Computed values

[rVV10] Sc2CuAl3 [Cm], fixed Y2CuAl3 cell: theoretical band gap = 0.00 eV
[TPSSh] hafnium(IV) oxide [C2/m]: theoretical band gap = 5.59 eV [experiment: HfO2 (phase not stated): band gap = 5.65 eV (300 K)]
[HSE] CuSnBi [P63mc]: theoretical band gap = 0.00 eV
[HSE] FeMn4 [I4/m], on the lattice of FeNi4: theoretical band gap = 0.00 eV
[GGA-PBEsol] LiCd2GaTe4 [I-42m], at a pressure of 1.5 GPa: theoretical band gap = 1.39 eV
[HSE] OsPSb [Pmn2_1], fixed OsAsSb cell: theoretical band gap = 0.90 eV
[BLYP] Nb4CN3 [P2/m]: theoretical band gap = 0.00 eV
[LDA] Ba4PbO5 [I4]: theoretical band gap = 2.23 eV
[r²SCAN] L10 VPt, -1% (001) biaxial strain: theoretical band gap = 0.00 eV
[sX-LDA] HfSeTe [P3m1]: theoretical band gap = 0.00 eV
[HISS] Ti3PtSe8 [P-3m1], fixed Hf3PtSe8 cell: theoretical band gap = 0.73 eV
[TASK] TlCdFBr2 [P2_1/m], -1% (001) biaxial strain: theoretical band gap = 4.94 eV